Calculated properties

We ran PBE+D3(BJ) on LiZn [P42/mmc] and found that its density of electronic states g(E) within roughly 0.4 eV on either side of the Fermi level is 0.302 states/eV per atom.

We ran r²SCAN+rVV10 on Td-WTe<sub>2</sub> and found that its density of electronic states g(E) within roughly 0.4 eV on either side of the Fermi level is 0.224 states/eV per atom.

We ran PBE on a sheet of CuO (on the lattice of SnO) and found that its density of electronic states g(E) within roughly 0.4 eV on either side of the Fermi level is 0.440 states/eV per atom and its maximum zone-centre phonon frequency ω<sub>max</sub> of the modelled cell is 555.8 cm-1.

When tetragonal ruthenium cobalt nickel silicide (RuCo<sub>2</sub>Ni<sub>2</sub>Si<sub>10</sub>) [I4mm] (at p = 12 GPa) is calculated with revTPSS, the density of electronic states g(E) within roughly 0.4 eV on either side of the Fermi level is 0.251 states/eV per atom.

We ran PBEsol on WMo2N3 [P-3m1] and found that its density of electronic states g(E) within roughly 0.4 eV on either side of the Fermi level is 0.459 states/eV per atom and its E − E(P-6m2 ordering) is -1.967 meV per atom.

We ran BLYP on delta-MoN [P63mc] (-1% biaxial strain in the (0001) plane) and found that its density of electronic states g(E) within roughly 0.4 eV on either side of the Fermi level is 0.415 states/eV per atom.

When trigonal TiMo<sub>2</sub>NbCo<sub>8</sub> intermetallic [P3m1] is calculated with PBEsol, the density of electronic states g(E) within roughly 0.4 eV on either side of the Fermi level is 1.541 states/eV per atom, the spin polarisation of the electronic states near the Fermi level is -1.70 % and the largest local magnetic moment (spin contribution) is 0.289 Bohr magnetons.

When hexagonal Ti<sub>3</sub>C<sub>2</sub>Si [P6<sub>3</sub>/mmc] (-0.75% (11-20) biaxial strain) is calculated with PBE, the density of electronic states g(E) within roughly 0.4 eV on either side of the Fermi level is 0.312 states/eV per atom, the strain energy per atom is 1.767 meV per atom and the average of the two in-plane principal stresses (tension taken as positive) is -3.103 GPa.

We ran LDA on IrPtNi6Si8 [Pm] (+2.4% biaxial strain in the (001) plane) and found that its density of electronic states g(E) within roughly 0.4 eV on either side of the Fermi level is 0.280 states/eV per atom.

When trigonal Ti<sub>2</sub>CN [P3m1] (+1.2% axial strain in the [0001] direction) is calculated with PBE, the density of electronic states g(E) within roughly 0.4 eV on either side of the Fermi level is 0.318 states/eV per atom, the strain energy per atom is 1.806 meV per atom and the longitudinal stress in uniaxial tension (+) or compression (−) is 5.306 GPa.

We ran PBE on trigonal Nb<sub>4</sub>Se<sub>3</sub>Te<sub>5</sub> [P3m1] (remark: doubtful) and found that its density of electronic states g(E) within roughly 0.4 eV on either side of the Fermi level is 0.786 states/eV per atom.

We ran r2SCAN on rhombohedral Ga<sub>7</sub>N<sub>4</sub>As<sub>3</sub> [R3m] and found that its density of electronic states g(E) within roughly 0.4 eV on either side of the Fermi level is 0.112 states/eV per atom.